Al3Ni2 [P-3m1], N bound to the Al vacancy, most stable of the nonequivalent Al vacancy sites by PBEsol on rescaled r²SCAN geometries (remark: not checked against measurements; the lowest interstitial has a host atom off its site, which may take a high barrier to reach; in the undisturbed crystal it would dissolve less, bind to vacancies more strongly and perhaps move faster; includes the vacancy's move to another kind of site) => log10 of the vacancies per host atom needed to trap half of the N (100 °C) -13.6, log10 of the vacancies per host atom needed to trap half of the N (400 °C) -7.4, log10 of the vacancies per host atom needed to trap half of the N (800 °C) -4.5